Calculated properties

Cu2CdSnO4 (C2/m), -0.75% biaxial strain in the (001) plane / r²SCAN / elastic strain energy 1.256 meV/atom / direction-averaged in-plane stress σip (positive for tension) -1.744 GPa
Co2AlBi (P21), -1% uniaxial strain along [010] / GGA-PBE / elastic strain energy 0.624 meV/atom / uniaxial stress σ (positive in tension) -1.316 GPa
MgZn2O3 (P3m1), -3% biaxial strain in the (0001) plane / rigid-ion Morse (force field) / elastic strain energy 12.59 meV/atom / direction-averaged in-plane stress σip (positive for tension) -6.002 GPa
L12 PtAu3, +1% uniaxial strain along [111] / r²SCAN / elastic strain energy 0.538 meV/atom / uniaxial stress σ (positive in tension) 0.923 GPa
HfZr3O8 (Pm), +2.4% biaxial strain in the (001) plane, other dimensions held / MACE-MPA-0+D3(BJ) (machine-learned potential) / elastic strain energy 15.61 meV/atom / direction-averaged in-plane stress σip (positive for tension) 8.169 GPa
MgCdTe2 (P-4m2), +2.4% uniaxial strain along [001] / PBE+D2 / elastic strain energy 1.118 meV/atom / uniaxial stress σ (positive in tension) 0.460 GPa
Fe2CoPtNi4 (Pmm2), +4.5% uniaxial strain along [010] / EAM (force field) / elastic strain energy 6.697 meV/atom / uniaxial stress σ (positive in tension) 4.455 GPa
TiSn3S4Se4 (C2/m), +2.4% uniaxial strain along [001], other dimensions held / GGA-PBEsol / elastic strain energy 2.734 meV/atom / uniaxial stress σ (positive in tension) 1.812 GPa
LaThRu6B4 (P6/mmm), -3% biaxial strain in the (10-10) plane, other dimensions held / MACE-MPA-0 (machine-learned potential) / elastic strain energy 38.29 meV/atom / direction-averaged in-plane stress σip (positive for tension) -15.94 GPa
HfZrTi2Si8 (Cm), +1% biaxial strain in the (001) plane, other dimensions held / PET-OMAD-S (machine-learned potential) / elastic strain energy 3.159 meV/atom / direction-averaged in-plane stress σip (positive for tension) 3.315 GPa
MoNbTi2O8 (C2/m), -3% biaxial strain in the (010) plane / SevenNet-0 (machine-learned potential) / elastic strain energy 19.18 meV/atom / direction-averaged in-plane stress σip (positive for tension) -8.982 GPa
Si6Ge5Sn (P3m1), +1% uniaxial strain along [0001] / PET-OMat-S (machine-learned potential) / elastic strain energy 0.936 meV/atom / uniaxial stress σ (positive in tension) 1.316 GPa
In3GaP4 (P-43m), -3.6% uniaxial strain along [110], other dimensions held / PBE+D3(BJ) / elastic strain energy 12.58 meV/atom / uniaxial stress σ (positive in tension) -4.785 GPa
HgZnTe2 (R3m), +2.4% biaxial strain in the (0001) plane / Stillinger-Weber (force field) / elastic strain energy 9.327 meV/atom / direction-averaged in-plane stress σip (positive for tension) 1.982 GPa
Cd3Hg3S4Se2 (Cm), +1.6% uniaxial strain along [100] / GGA-PBEsol / elastic strain energy 0.940 meV/atom / uniaxial stress σ (positive in tension) 0.736 GPa
Co3Al5 (Pm), +2% biaxial strain in the (001) plane, other dimensions held / PET-OMat-S (machine-learned potential) / elastic strain energy 10.10 meV/atom / direction-averaged in-plane stress σip (positive for tension) 5.883 GPa